{"compound": "alpha-quartz SiO2", "system": "arsenic–hydrogen complex (As_Si–H_i), charge -1, spin 1/2, about C1 symmetry, nucleus: O with 1 H at 0.97 Å and 1 Si at 1.60 Å, 3.01 Å from the atom with the most spin", "method": "r2SCAN on HSE06 geometries", "remark": "this charge is never the stable one; in a test radical the isotropic part was over 25% off the all-electron value", "a_iso(¹⁷O) [MHz]": -6.81, "A_dip(¹⁷O) (A∥ = A_iso + 2A_dip) [MHz]": -2.30}
{"compound": "m-HfO2", "system": "indium–vacancy complex (In_Hf–V_O), charge +2, spin 1/2, on the O site with 3 Hf at a mean 2.08 Å, about C1 symmetry, nucleus: O with 2 Hf at 2.19 to 2.27 Å, 1 In at 2.20 Å and 1 O at 2.50 Å, with the most spin", "method": "r2SCAN on HSE06 geometries", "remark": "in a test radical the isotropic part was over 25% off the all-electron value", "a_iso(¹⁷O) [MHz]": -84.5, "A_dip(¹⁷O) (A∥ = A_iso + 2A_dip) [MHz]": -102}